{"formula": "NaAgCo2O4", "sg": "P-3m1", "case": "temperature: 300", "xc": "r2SCAN+U", "r²SCAN+U Boltzmann transport lattice thermal conductivity κ_lat along [001] at 300 K [W/m·K]": 12.49}
{"formula": "2H-CuAlO2", "case": "temperature: 300", "xc": "r2SCAN+U", "r²SCAN+U Boltzmann transport lattice thermal conductivity κ_lat along [001] at 300 K [W/m·K]": 77.17, "measured": "CuAlO2 (delafossite, R-3m): thermal conductivity 3.5 W/(m K) (298 K, bulk material)"}